First-principles data

Calculations on a free-standing (110) film of 8 cation layers cut from monoclinic (P21/c) Hf0.5Zr0.5O2 (Hf and Zr in alternate planes, with 5 H2O taken up on each face per 38 Å² cell) with LDA on r2SCAN+rVV10 geometries (remark: not checked against measurements) yield an energy relative to the bulk monoclinic (P21/c) phase and free H2O at 0 K of -444.4 meV per cation and an energy of the crystal that it was cut from relative to the bulk monoclinic (P21/c) phase of 0.3 meV per cation.
With r2SCAN on r2SCAN+rVV10 geometries, we obtain for a free-standing (010) film of 2 cation layers cut from polar orthorhombic (Pca21) ZrO2 (polar axis c, with 2 H2O taken up on each face per 27 Å² cell) (remark: not checked against measurements) an energy relative to the bulk monoclinic (P21/c) phase and free H2O at 0 K of -55.2 meV per cation and an energy of the crystal that it was cut from relative to the bulk monoclinic (P21/c) phase of 50.0 meV per cation.
Calculations on a free-standing (111) film of 2 cation layers cut from monoclinic (P21/c) HfO2 (with 4 H2O taken up on each face per 49 Å² cell) with PBEsol on r2SCAN+rVV10 geometries (remark: not checked against measurements) yield an energy relative to the bulk monoclinic (P21/c) phase and free H2O at 0 K of -186.6 meV per cation.